Computed values

hexagonal lanthanum oxide, point defect Co_La, charge -2, spin 1, about C1 symmetry, nucleus: La with 7 O at 2.36 to 2.74 Å and 1 Co at 3.08 Å, 3.08 Å from the atom with the most spin
functional: r2SCAN on HSE06 geometries
spin density integrated over the atom's Voronoi cell: -0.014 electrons

monoclinic hafnium oxide, Zr_Hf-Y_Hf complex, charge +1, spin 1, about C1 symmetry, nucleus: Hf with 7 O at 2.08 to 2.15 Å, 2.15 Å from the atom with the most spin
functional: PBEsol on HSE06 geometries
spin density integrated over the atom's Voronoi cell: -0.020 electrons